Task: estimate the HSE06 on r²SCAN geometries result for 3C-SiC:Ge (F-43m, [Ge] = 1.8×10²¹ cm⁻³, 3.7% of Si sites) (periodic array of neutral dopants, at the undoped r2SCAN lattice, no spin-orbit coupling) (remark: this method missed its lab check).
Answer: calculated change in Eg with doping (host-like valence edge to host-like conduction edge) 0.006 eV

Task: estimate the TASK on r²SCAN geometries result for the P42/mnm phase of SnO2 containing 1.7×10²¹ lead atoms per cm³ in place of 6.25% of its tin atoms (periodic array of neutral dopants, at the undoped r2SCAN lattice, no spin-orbit coupling) (remark: the same calculation in HSE06 missed its lab check).
Answer: calculated change in Eg with doping (host-like valence edge to host-like conduction edge) -0.256 eV

Task: estimate the r²SCAN on r²SCAN+rVV10 geometries result for 2H-stacked MoS2 (P63/mmc) in which phosphorus substitutes for 2.08% of the sulfur atoms (impurity density 7.7×10²⁰ cm⁻³) (bulk layered crystal, periodic array of neutral dopants, at the undoped r2SCAN+rVV10 lattice, no spin-orbit coupling) (remark: the same calculation in HSE06 missed its lab check).
Answer: calculated change in Eg with doping (host-like valence edge to host-like conduction edge) -0.074 eV

Q: What does LAK on r²SCAN geometries give for R3m InGaZnO4 with 25% of the In atoms replaced by Y (3.1×10²¹ cm⁻³) (crystal with Ga and Zn in separate layers, periodic array of neutral dopants, at the undoped r2SCAN lattice, no spin-orbit coupling) (remark: the same calculation in HSE06 missed its lab check)?
A: The calculated change in Eg with doping (host-like valence edge to host-like conduction edge) is 0.319 eV.

Q: What does HSE06 on r²SCAN geometries give for SiGe:P (F-43m, N_P = 7.3×10²⁰ cm⁻³, 3.12% of Si sites) (ordered alloy, periodic array of neutral dopants, at the undoped r2SCAN lattice, no spin-orbit coupling) (remark: this method missed its lab check)?
A: The calculated change in Eg with doping (host-like valence edge to host-like conduction edge) is -0.014 eV.

Task: estimate the r2SCAN meta-GGA result for C-doped Si (Fd-3m, 2.3×10²⁰ cm⁻³, 0.463 at.% substitutional C) (periodic array of neutral dopants, at the undoped r2SCAN lattice, no spin-orbit coupling) (remark: the same calculation in HSE06 missed its lab check).
Answer: calculated change in Eg with doping (host-like valence edge to host-like conduction edge) 0.003 eV

Task: estimate the r2SCAN meta-GGA result for Ia-3 In2O3 with 9.5×10²⁰ Zr atoms/cm³ occupying 3.12% of the In positions (periodic array of neutral dopants, site beside 6 O, at the undoped r2SCAN lattice, site symmetry 2, no spin-orbit coupling) (remark: the same calculation in HSE06 missed its lab check; another form is close in energy, and other methods may prefer it).
Answer: calculated change in Eg with doping (host-like valence edge to host-like conduction edge) 0.100 eV

Task: estimate the LAK on r²SCAN geometries result for Si (Fd-3m) with In on 3.12% of the Si sites (1.5×10²¹ cm⁻³) (periodic array of neutral dopants, at the undoped r2SCAN lattice, no spin-orbit coupling) (remark: the same calculation in HSE06 missed its lab check).
Answer: calculated change in Eg with doping (host-like valence edge to host-like conduction edge) -0.231 eV

Q: What does r2SCAN meta-GGA give for InP (F-43m) with Sn on 6.25% of the In sites (1.2×10²¹ cm⁻³) (periodic array of neutral dopants, at the undoped r2SCAN+rVV10 lattice, no spin-orbit coupling) (remark: the same calculation in HSE06 missed its lab check)?
A: The calculated change in Eg with doping (host-like valence edge to host-like conduction edge) is -0.116 eV.

Q: What does r2SCAN meta-GGA give for 3C-SiC:In (F-43m, [In] = 1.5×10²¹ cm⁻³, 3.12% of C sites) (periodic array of neutral dopants, at the undoped r2SCAN lattice, no spin-orbit coupling) (remark: not checked against measurements)?
A: The calculated change in Eg with doping (host-like valence edge to host-like conduction edge) is 0.323 eV.

Task: estimate the TASK on r²SCAN geometries result for SiGe (F-43m) with Sn on 1.56% of the Si sites (3.7×10²⁰ cm⁻³) (ordered alloy, periodic array of neutral dopants, at the undoped r2SCAN lattice, no spin-orbit coupling) (remark: the same calculation in HSE06 missed its lab check).
Answer: calculated change in Eg with doping (host-like valence edge to host-like conduction edge) -0.019 eV

Q: What does TASK on r²SCAN geometries give for Sn-doped InGaZnO4 (R3m, 6.25% of In sites, 7.7×10²⁰ cm⁻³) (crystal with Ga and Zn in separate layers, periodic array of neutral dopants, at the undoped r2SCAN lattice, no spin-orbit coupling) (remark: the same calculation in HSE06 missed its lab check)?
A: The calculated change in Eg with doping (host-like valence edge to host-like conduction edge) is -0.119 eV.

Q: What does HSE06 on r²SCAN geometries give for InP (F-43m) with Mg on 3.7% of the In sites (7.3×10²⁰ cm⁻³) (periodic array of neutral dopants, at the undoped r2SCAN+rVV10 lattice, no spin-orbit coupling) (remark: this method missed its lab check)?
A: The calculated change in Eg with doping (host-like valence edge to host-like conduction edge) is 0.021 eV.

Task: estimate the TASK on r²SCAN geometries result for monoclinic β-Ga2O3 (C2/m) with 8.33% of the Ga atoms replaced by Lu (3.2×10²¹ cm⁻³) (periodic array of neutral dopants, site beside 6 O, at the undoped r2SCAN lattice, no spin-orbit coupling) (remark: the same calculation in HSE06 missed its lab check).
Answer: calculated change in Eg with doping (host-like valence edge to host-like conduction edge) 0.304 eV

Q: What does HSE06 on r²SCAN geometries give for InAs (F-43m) with Te on 3.7% of the As sites (6.6×10²⁰ cm⁻³) (periodic array of neutral dopants, at the undoped r2SCAN+rVV10 lattice, no spin-orbit coupling) (remark: this method missed its lab check)?
A: The calculated change in Eg with doping (host-like valence edge to host-like conduction edge) is 0.012 eV.

Task: estimate the LAK on r²SCAN geometries result for bulk GaAs (F-43m) in which Mg substitutes for 6.25% of the Ga (N_Mg = 1.4×10²¹ cm⁻³) (periodic array of neutral dopants, at the undoped r2SCAN lattice, no spin-orbit coupling) (remark: the same calculation in HSE06 missed its lab check).
Answer: calculated change in Eg with doping (host-like valence edge to host-like conduction edge) 0.070 eV